First-principles data

Crystal & Case & Method & Remark & Result \\
\hline
bare Pd(111) slab & Cl atom (bonded to Hf, and to Pd of the surface; one of 3 alike) of intact adsorbed HfCl4, adsorbate coverage of 0.95 per nm² & PBEsol ΔSCF on r2SCAN+rVV10 geometries & its lab check passed, but had no case like this & core-level Cl 2p3/2 binding energy (from the Fermi level, calibrated to one measured line) 198.30 eV \\
W(110) surface with a 1/2 ML (2×1) oxygen overlayer in threefold sites & Cl atom (bonded to 3 W of the surface) of reacted MoO2Cl2 (split into ClMoO2 (on W) and Cl (on W)), adsorbate coverage of 0.88 per nm² & r2SCAN ΔSCF on r2SCAN+rVV10 geometries & its lab check passed, but had no case like this; other products may be lower & core-level Cl 2p3/2 binding energy (from the Fermi level, calibrated to one measured line) 199.16 eV \\
bare Mo(110) slab & Cl atom (bonded to 3 Mo of the surface; one of 3 alike) of reacted NbCl5 (split into Cl2Nb (on Mo) and 3 × Cl (on Mo)), adsorbate coverage of 0.89 per nm² & RPBE ΔSCF on r2SCAN+rVV10 geometries & its lab check passed, but had no case like this; other products may be lower & core-level Cl 2p3/2 binding energy (from the Fermi level, calibrated to one measured line) 199.42 eV \\
ZnO(10-10) (wurtzite, clean surface) & Cl atom (bonded to 2 Zn of the surface; Cl-surface Zn 2.20 to 2.52 Å) of the adsorbed product of the step TiCl3* → TiCl2* + Cl* (earlier: TiCl4 dissociates at its bond to Cl), adsorbate coverage of 0.75 per nm² & r2SCAN ΔSCF on r2SCAN+rVV10 geometries & its lab check passed, but had no case like this; the product may have lower forms & core-level Cl 2p3/2 binding energy (from the vacuum level of the adsorbate-free surface, calibrated to one measured line) 203.90 eV \\